{"formula": "cubic CaF2", "case": "C interstitial (C_i)", "xc": "DFT-HSE06", "remark": "the guest may have taken a host atom's site", "minimum C–F interatomic distance in charge state +4 [Å]": 1.29}
{"formula": "rutile MgF2", "sg": "P4_2/mnm", "case": "C atom occupying a F lattice site (C_F)", "xc": "DD-RSH-CAM", "remark": "this charge state isn't settled", "minimum C–F interatomic distance in charge state +5 [Å]": 1.26, "C dopant offset from the lattice site at q = +5 [Å]": 1.97, "minimum C–F interatomic distance in charge state +3 [Å]": 1.27, "C dopant offset from the lattice site at q = +3 [Å]": 1.44, "minimum C–F interatomic distance in charge state +2 [Å]": 1.38, "C dopant offset from the lattice site at q = +2 [Å]": 1.75}